Simulation summary

Task: estimate the HSE06 result for the B-C pair (BAl–CN) in AlN.
Answer: net spin moment (charge +2) 1 μB, net spin moment (charge 0) 1 μB and net spin moment (charge -1) 0 μB

Q: What does r2SCAN with HSE06 band edges give for interstitial O in Y2OS2 (P21/c)?
A: The transition level above valence band (+2/0) is 0.43 eV, the transition level below conduction band (+2/0) is 3.15 eV, the transition level above valence band (0/-2) is 1.80 eV and the transition level below conduction band (0/-2) is 1.78 eV.

Q: What does r²SCAN give for a neutral vacant O site (VO) in BiLaO₄ (P2₁/c, monoclinic) (Wyckoff 4e, x = 0.43, y = 0.1, z = 0.81, oxygen-rich growth conditions)?
A: The unrelaxed formation energy is 2.13 eV and the change of net moment is 0.0 μB.

Task: estimate the r²SCAN result for the (001) surface plane of Zn₄CuRhLa₂ (Amm2, orthorhombic) (terminated by half a layer of La over La, 2 Zn and Rh and, on the other side, terminated by half a layer of La over 2 Zn and Cu).
Answer: mean surface energy 1.10 J/m² and mean tensile surface stress averaged over directions 1.0 N/m

Q: What does HSE06 give for B migration by the interstitial mechanism in GaN (P63mc) (wurtzite, charge +1)?
A: The migration barrier (within the (0 0 1) plane) is 1.33 eV.

Q: What does r²SCAN give for Si at the Al position (SiAl) in AlAs (remark: at or just beyond a band edge in HSE06)?
A: The transition level above valence band (+1/-1) is 1.92 eV.

Q: What does r²SCAN give for the (101̄0) surface plane of FeY₆Si₂S₁₄ (P3, trigonal) (terminated by S over S and Y, from the bulk band edges)?
A: The electron affinity is 4.21 eV.

Task: estimate the r²SCAN result for the (112) surface of Fe10Si (C2/m) (ending in Fe10Si over Fe10Si).
Answer: work function 4.78 eV

Q: What does HSE06 give for the Si-F pair (Si_Zr–Fᵢ) in monoclinic ZrO₂ (P2₁/c, monoclinic) (remark: some electrons of Si_Zr–F_i(-3) may be the host's own; Si_Zr–F_i can rearrange into a lower defect; some electrons of Si_Zr(-2) may be the host's own; F_i can rearrange into a lower defect)?
A: The binding energy (positive if they attract) (Fermi level at the conduction band's bottom) is 0.10 eV.

Q: What does HSE06 give for N on B's site next to interstitial H in h-BN (P63/mmc) (remark: some electrons of N_B–H_i(-3) may be the host's own; N_B–H_i(-3) may not be converged)?
A: The transition level above valence band (-2/-3) is 5.05 eV and the transition level below conduction band (-2/-3) is 0.51 eV.

Q: What does r2SCAN+rVV10 with HSE06 band edges give for interstitial W in ZnTe (F-43m) (in the growth that favours it most)?
A: The formation energy with Fermi level at valence band top (charge -3) is 13.18 eV.

Q: What does HSE06 give for Ag vacancy in Ag2GaBS4 (I-4) (site 2c at 0 0.5 0.25)?
A: The transition level above valence band (0/-1) is 0.14 eV and the transition level below conduction band (0/-1) is 2.68 eV.

Q: What does r²SCAN give for the (110) surface plane of Rh₅CoMg₂B₂ (P4/mbm, tetragonal) (terminated by 2 Co over MgRh₂ and, on the other side, terminated by MgRh₂ over B)?
A: The mean surface energy is 2.10 J/m² and the mean tensile surface stress averaged over directions is 2.1 N/m.

Task: estimate the HSE06 result for the (111̄) surface plane of SnHgAg₂Te₃S (Cm, monoclinic) (terminated by Ag over Te, from the bulk band edges).
Answer: ionization potential 5.56 eV

Task: estimate the r2SCAN with HSE06 band edges result for the O self-interstitial (Oᵢ) in TiSrO₃ (R3̄c, rhombohedral) (remark: further charges may be stable; By its imaginary polar vibration the perfect crystal would distort at 0 K, and these numbers are for the undistorted form).
Answer: zero phonon line (hole capture at charge -2) 1.81 eV, relaxation energy (hole capture at charge -2) 1.24 eV, mean phonon energy (hole capture at charge -2) 42 meV, lower bound on the Huang Rhys factor (hole capture at charge -2) 29.3 and classical barrier to nonradiative capture (hole capture at charge -2) 0.06 eV

Task: estimate the HSE06 result for the (110) surface plane of Ba₃P₂ (I4̄2d, tetragonal) (terminated by half a layer of Ba over Ba₂P₂, P, Ba, 2 P, Ba, P, Ba₂P₂, 6 Ba and Ba₂P₂, from the bulk band edges).
Answer: ionization potential 2.72 eV

Q: What does r²SCAN give for a neutral V vacancy in V3Te4 (C2/m) (site 2a at 0 0 0, V-rich)?
A: The defect formation energy is 1.06 eV.

Q: What does r²SCAN give for the (210) surface plane of warwickite-type MgGaO₄B (terminated by 4 O over B)?
A: The filled surface states above valence top is 0.28 eV, the empty surface states below conduction bottom is 0.16 eV and the tensile surface stress averaged over directions is 1.9 N/m.

Task: estimate the HSE06 result for Li at the Cd position (LiCd) in ordered CdSe₀.₂S₀.₈ (R3m, rhombohedral) (Wyckoff position 3a (0, 0, 0.4)).
Answer: transition level above valence band (+1/0) 0.10 eV, transition level below conduction band (+1/0) 1.62 eV, transition level above valence band (0/-1) 0.14 eV and transition level below conduction band (0/-1) 1.57 eV

Q: What does r2SCAN+rVV10 give for the (102) surface plane of Hg₄Te₂SeS (I4̄2m, tetragonal) (terminated by Hg₄Te₂SeS over Hg₄Te₂SeS)?
A: The surface energy is 0.26 J/m².

Q: What does r²SCAN give for the (114) surface plane of Pt₄Pd₃Fe (I4/mmm, tetragonal) (terminated by Pt4Pd3Fe over Pt4Pd3Fe)?
A: The work function is 5.29 eV.

Q: What does HSE06 give for the (01-12) surface of CoMoF6 (R-3) (ending in half a plane of F over 2 F and CoMo, from the bulk band edges)?
A: The electron affinity is 5.69 eV.

Task: estimate the r²SCAN result for a neutral vacant vanadium site (Va_V) in V₂Cu₂O₇ (Fdd2, orthorhombic) (V-rich limit).
Answer: defect formation energy 11.24 eV

Task: estimate the r2SCAN+rVV10 result for C₂₀H₂₈N₈Na₂NiO₆ (P1̄, triclinic).
Answer: nearest neighbours (C–H) 1.08 Å, nearest neighbours (C–N) 1.17 Å, nearest neighbours (C–O) 1.24 Å, nearest neighbours (Ni–O) 2.01 Å and nearest neighbours (Na–O) 2.30 Å

Task: estimate the r2SCAN+rVV10 result for a random substitutional alloy of Sc₂Te₂.₆₈₈Se₀.₃₁₂ (Fddd, orthorhombic).
Answer: volume 29.1 Å³ per atom

Q: What does HSE06 give for a random substitutional alloy of Sc₀.₇₅Al₀.₂₅F₃ (R3̄c, rhombohedral)?
A: The calculated band gap is 8.90 eV.

Task: estimate the r2SCAN+rVV10 result for the (100) surface plane of SnMg₂Se₄ (Pnma, orthorhombic) (terminated by Mg over 2 Se).
Answer: surface energy 0.45 J/m²

Task: estimate the r²SCAN result for the (111̄) surface plane of PtCu₂Er₂Ba₃O₁₀ (C2/m, monoclinic) (terminated by O over BaCu).
Answer: surface energy 0.94 J/m²

Q: What does r2SCAN+U give for the (101) surface plane of MoAlSr₂O₆ (I4/mmm, tetragonal) (terminated by half a layer of Al over SrO₃, from the bulk band edges)?
A: The electron affinity is 3.53 eV.

Q: What does r2SCAN with HSE06 band edges give for the O self-interstitial (Oᵢ) in Dy₂OS₂ (Pnma, orthorhombic) (remark: further charges may be stable; 4f levels left out)?
A: The transition level above valence band (0/-2) is 2.10 eV and the transition level below conduction band (0/-2) is 1.03 eV.

Task: estimate the r²SCAN result for the (0001) surface plane of Co₄YB (P6/mmm, hexagonal) (terminated by YCo₂ over 3 Co).
Answer: work function 3.82 eV

Q: What does r2SCAN with HSE06 band edges give for Al at the Si position (AlSi) in Ba₃Si₂B₆O₁₆ (P1̄, triclinic) (at the defect's most favorable μ limit) (remark: further charges may be stable)?
A: The formation energy with Fermi level at valence band top (charge 0) is 1.11 eV and the formation energy with Fermi level at valence band top (charge -1) is 2.69 eV.